Calculated properties

brownmillerite Sr2MnGaO5 / r2SCAN+U and HSE06 / frequency of the most intense IR-active phonon: 554 1/cm / band strength A of the most intense IR absorption: 1188 km/mol / total intensity of the IR-active modes: 7467 km/mol / highest LO frequency of the IR-active modes: 735 1/cm